At the HSE06 ΔSCF on r2SCAN geometries level, an In atom (with a share of the trapped electrons; neighbours O at 2.15, 2.15, 2.27 and 2.45 Å; nearest metal In at 2.97 Å; 3.25 Å from the defect) at interstitial H (charge -1; as a hydroxyl; nearest metals Ga at 2.4 Å, In at 2.6 Å, In at 2.7 Å, Ga at 2.7 Å and Ga at 2.9 Å) in amorphous InGaZnO4 of low density (5.53 g/cm³) (remark: not checked against measurements; a learned potential made the glass; metals trap two of the electrons, and in HSE06 such forms are almost never as stable as charge +1; without the cell's charged background, about 0.2 eV higher per unit of positive charge) shows an In 3d core-level shift (CLS) from the mean In binding energy in the pristine film of -0.65 eV.